HSE06 on r²SCAN geometries run on amorphous indium zinc oxide with an atomic In:Zn ratio of 2:1, In atom (bonded to 5 O; to 6 O without the defect; 3.64 Å from the defect) at an O vacancy (charge 0; the missing O was bonded to 1 In and 2 Zn; nearest metals Zn at 1.7 Å, In at 1.8 Å, Zn at 2.4 Å, In at 3.5 Å and In at 3.5 Å) (remark: such values missed their lab check, which had only other elements; a learned potential made the glass; includes a lasting rearrangement of the glass) finished: indium-115 quadrupolar coupling C_Q = -154 MHz
HSE06-D3(BJ)//r²SCAN+rVV10 run on amorphous SiO2 with 4.1 OH per nm², etch step (*O)SiF3 + HCl(g) + NH3(g) → *OH + NH3(g) + SiClF3(g) (HCl breaking the last Si-O back bond, with NH3 as the proton's relay; once the site has reacted with 2 HF), at the Si that starts bonded to F at 1.56, F at 1.57, F at 1.57 and O at 1.60 Å, whose 1.60 Å bond breaks, 1.45 nm² cell (remark: r2SCAN+rVV10 missed its lab check on barriers; a barrierless path may exist; a higher saddle may lie on the way; one patch of a glass that a learned potential made; one site of one small amorphous model; the saddle covers only a later part of the step; the surface is metastable, as it has a lower form) finished: energy of the transition state with respect to the infinitely separated reactants = -0.41 eV
HSE06 on r²SCAN geometries run on amorphous In-Ga-Zn oxide (In:Ga:Zn = 1:3:6), Ga atom (bonded to 4 O; 2.75 Å from the defect) at interstitial H (charge +1; as a hydroxyl; nearest metals Zn at 2.3 Å, Zn at 2.4 Å, Zn at 2.5 Å, Ga at 2.8 Å and Zn at 2.8 Å) (remark: such values missed their lab check; a learned potential made the glass) finished: NQCC C_Q for Ga-71 = 21.1 MHz
HSE06 run on monoclinic HfO2 (P21/c), Si on Hf's site next to Sn on Hf's site, charge +1, spin 1/2, about C1 symmetry, nucleus: O with 4 Hf at 2.14 to 2.31 Å, 2.48 Å from the atom with the most spin finished: isotropic ¹⁷O HFCC = -15.4 MHz, axial component of the ¹⁷O hyperfine tensor, (A∥ − A_iso)/2 = -7.76 MHz, CQ(¹⁷O) = -0.81 MHz, EFG asymmetry parameter η = 0.41, net spin within the atom's Voronoi cell = 0.043 electrons, integrated s spin density inside the atomic PAW sphere = 0.002 electrons
r²SCAN with semicore states run on amorphous Ga-Zn oxide (Ga:Zn = 2:1), Ga atom (bonded to 4 O at 1.85 to 1.87 Å), defect-free, quenched sample 6 (remark: such values missed their lab check; a learned potential made the glass) finished: NQCC C_Q for Ga-71 = 7.2 MHz
r²SCAN+rVV10 run on β-Si3N4(0001) with 6.0 NH2 and 6.0 NH per nm², etch step (*N)SiF3 + SF4(g) → *N(SF3) + SiF4(g) (SF4 breaking the last Si-N back bond; once the site has reacted with 2 HF; the site also has a dative bond), 1.50 nm² cell (remark: the reference surface relaxed to a lower form) finished: change in zero-point energy upon adsorption, before reaction = 0.01 eV
a collision-limit estimate on ωB97M(2)//PBE0-D3(BJ) run on gas-phase reaction Mg(SiH3)2 → Mg(SiH3) + SiH3 (remark: not checked against measurements) finished: log₁₀ of the upper-bound high-pressure-limit rate coefficient in s⁻¹ at 400 °C = -1.2
HSE06 run on gallium mononitride (GaN), V(N)–As(N), spin magnetic moments of 0 and 1 μB in charge states +1 and 0, respectively, metastable in charge state +1 (remark: such barriers missed their lab check, and real ones can be far lower) finished: Eb,n (classical, CC diagram, q = +1 before capture) = 0.01 eV, non-radiative electron-capture barrier by Marcus theory, starting from charge state +1 = 0.01 eV, ΔEb for hole capture, q = 0 (classical, from potential energy curves along the configuration coordinate) = 1.49 eV, activation barrier for capture of a hole at charge 0, Marcus model = 1.18 eV
LAK on r²SCAN geometries run on amorphous In-Ga-Zn-O (In:Ga:Zn = 2:3:1), In atom (neighbours O at 2.03, 2.07, 2.09, 2.16 and 2.49 Å; nearest metal Zn at 3.09 Å; 4.51 Å from the defect) at an O vacancy holding one H (charge 0; as H on metal; the missing O was bonded to 2 In and 2 Ga; nearest metals Ga at 2.0 Å, In at 2.1 Å, Ga at 2.2 Å, In at 2.2 Å and Zn at 3.4 Å) (remark: not checked against measurements; a learned potential made the glass; it may ionize in a larger cell; the isotropic part lacks core polarization; this form is never the stable one in HSE06) finished: isotropic hyperfine constant A_iso of ¹¹⁵In = 234 MHz, weakest principal hyperfine coupling to the indium-115 nucleus = 230 MHz, middle eigenvalue of the In-115 hyperfine matrix (ordered by magnitude) = 230 MHz, strongest principal hyperfine coupling to the indium-115 nucleus = 242 MHz
HSE06 on r²SCAN geometries run on amorphous In-Ga-Zn oxide (In:Ga:Zn = 4:2:3), O atom (bonded to 1 In, 1 Ga and 1 Zn; to 2 In and 1 Ga without the defect; 3.21 Å from the defect) at interstitial H (charge -1; as a hydroxyl; nearest metals Zn at 2.4 Å, In at 2.7 Å, In at 2.8 Å, In at 2.8 Å and Ga at 3.4 Å) (remark: such values missed their lab check; a learned potential made the glass; it may ionize in a larger cell; metals trap two of the electrons, and in HSE06 such forms are almost never as stable as charge +1; includes a lasting rearrangement of the glass; the sign means little, as η is near 1) finished: ¹⁷O quadrupole coupling C_Q (eQV_zz/h) = 4.22 MHz
r2SCAN run on amorphous indium gallium oxide with an atomic In:Ga ratio of 2:1, O atom (bonded to 4 In; 2.96 Å from the defect) at an O vacancy holding two H (charge +2; as one H on metal and a hydroxyl; the missing O was bonded to 1 In and 2 Ga; nearest metals Ga at 2.0 Å, Ga at 2.1 Å, In at 2.4 Å, In at 3.0 Å and Ga at 3.7 Å) (remark: such values missed their lab check; a learned potential made the glass) finished: ¹⁷O quadrupole coupling C_Q (eQV_zz/h) = 2.04 MHz, EFG asymmetry parameter η = 0.40
PBEsol run on a-InGaZnO4 terminated by OH at an areal density of 6.9 nm⁻², band of the Al-O stretch of OH bonded to Al (mixed with the skeletal bend at Ga bonded to five O; the lower in wavenumber of 2 such; one mode per cell) at the reacting site after the step O-AlMe(OiPr)* + H2O → O-Al(OH)(OiPr)* + CH4 (earlier: AlMe2(OiPr) monomer binds at O-H and loses Me as CH4), computational cell 1.2 nm² in area (remark: not checked against measurements; one small patch, and a learned potential made the glass; the product may have lower forms; rough, from few k-points) finished: IIR per cell (in-plane, x + y) = 120 km/mol
r2SCAN run on β-Ga2O3 (C2/m), C on O's site next to interstitial Li, charge -1, on the O site with 4 Ga at 1.87 to 2.07 Å finished: mean QTAIM charge q(Ga) of 2 atoms 3.5 Å from the centre of the defect = 1.88 e, Bader atomic charge at a single O site (distance to defect centre: 3.8 Å) = -1.31 e, mean QTAIM charge q(O) of 2 atoms 3.9 Å from the centre of the defect = -1.31 e
r²SCAN+rVV10 run on O-deficient, Ga-doped monoclinic Hf0.75Zr0.25O2 (P21/c), 12.5% of cation sites holding Ga and 3.12% of O sites empty for charge neutrality, relaxed lattice parameters and positions (zero stress), one Hf21Zr7Ga4O62 SQS, no configurational averaging finished: ECN(Ga) = 5.2, average first-shell bond length of Ga = 1.970 Å, ECN(Hf) = 6.4, average first-shell bond length of Hf = 2.109 Å, ECN(Zr) = 6.5, average first-shell bond length of Zr = 2.132 Å
r²SCAN+rVV10 run on isolated Zn atom on defective free-standing ML 1T-PtS2 (one V_S, upper S sublayer), relaxed adsorption geometry, approach from above (remark: this method missed its lab check) finished: z − z_mid, with z_mid the mid-plane of the sheet = 1.34 Å
r2SCAN run on PbSe (Fm-3m), cleavage on the (100) plane, cut between atomic planes 3.09 Å apart, with Pb and Se outermost on both sides finished: dangling-bond density of the as-cut surface = 10.5 per nm², constrained (uniaxial-strain) modulus M normal to the plane = 128 GPa